Simulation summary

crystal & system & theory & remark & final-state energy relative to the neutral passivated site and a hole at the Si valence-band maximum [eV] \\
\hline
SiO$_{2}$ layer on Si(001) (model no. 3) & Si dangling bond (backed by three Si, a centre of the Pb family) near the interface, 0.9 Å into the Si from interface 1, total charge +1, reaction: Si-F → bare Si + F in a nearby bond & HISS & one path at one site in one model; not checked against measurements & 1.36 \\